Crystal & Case & Theory & Remark & Estimated final outward KE of escaped SiH following a recoil of 8.937 eV [eV] & Estimated final outward KE of escaped SiH following a recoil of 10.09 eV [eV] \\
\hline
initially bare Si(111), with adatoms and rest atoms (2×2), then modified (added H: 2.6 per nm²) & recoil ejection of SiH from the surface, 1.54 nm² cell, 0 K, initial velocity along the outward normal given to the whole SiH unit, which is anchored by 3 Si-Si bonds and whose Si sits 2.86 Å below the top atom & r2SCAN molecular dynamics & not checked against measurements & 0.17 & 1.75 \\